Computed values

[r2SCAN meta-GGA] Al_Ga with added H near the a-HfO2/a-InGa3Zn2O8 interface, 3.0 Å into the amorphous InGa3Zn2O8 from interface 1 (remark: one site in one model; this method missed its lab check): O-H bond length (charge state +1) = 0.970 Å, harmonic O-H stretch wavenumber (charge state +1) = 3678 cm-1, anharmonic O-H stretch wavenumber (charge state +1) = 3493 cm-1, harmonic O-D stretch wavenumber (charge state +1) = 2678 cm-1, anharmonic O-D stretch wavenumber (charge state +1) = 2579 cm-1
[r2SCAN meta-GGA] Sn on Ga's site with added H near the interface of amorphous SiO2 on amorphous InGaZnO4 (model 2), 3.9 Å into the amorphous InGaZnO4 from interface 1 (remark: one site in one model; this method missed its lab check): O-H bond length (charge state +2) = 1.036 Å, harmonic O-H stretch wavenumber (charge state +2) = 2345 cm-1, harmonic O-D stretch wavenumber (charge state +2) = 1707 cm-1
[r2SCAN meta-GGA] an O vacancy with added H near the interface of amorphous Al2O3 on bixbyite In2O3(001), 7.3 Å into the bixbyite In2O3 from interface 1 (remark: one site in one model; the passivant doesn't stay bonded at the defect; its depth differs with its charge; this method missed its lab check): O-H bond length (charge state +3) = 1.008 Å, harmonic O-H stretch wavenumber (charge state +3) = 2880 cm-1, anharmonic O-H stretch wavenumber (charge state +3) = 2403 cm-1, harmonic O-D stretch wavenumber (charge state +3) = 2097 cm-1, anharmonic O-D stretch wavenumber (charge state +3) = 1855 cm-1
[r2SCAN meta-GGA] O vacancy with added H near the amorphous HfO2/amorphous In2O3 interface, 2.0 Å into the amorphous HfO2 from interface 1 (remark: one site in one model; the passivant doesn't stay bonded at the defect; this method missed its lab check): O-H bond length (charge state +3) = 1.055 Å, harmonic O-H stretch wavenumber (charge state +3) = 2048 cm-1, anharmonic O-H stretch wavenumber (charge state +3) = 1367 cm-1, harmonic O-D stretch wavenumber (charge state +3) = 1491 cm-1, anharmonic O-D stretch wavenumber (charge state +3) = 1023 cm-1
[r2SCAN meta-GGA] a Zn vacancy with added H near the interface of amorphous HfO2 on amorphous InGaZn4O7, 2.2 Å into the amorphous InGaZn4O7 from interface 1 (remark: one site in one model; the passivant doesn't stay bonded at the defect; its depth differs with its charge; this method missed its lab check): O-H bond length (charge state -1) = 1.020 Å, harmonic O-H stretch wavenumber (charge state -1) = 2599 cm-1, anharmonic O-H stretch wavenumber (charge state -1) = 1991 cm-1, harmonic O-D stretch wavenumber (charge state -1) = 1892 cm-1, anharmonic O-D stretch wavenumber (charge state -1) = 1571 cm-1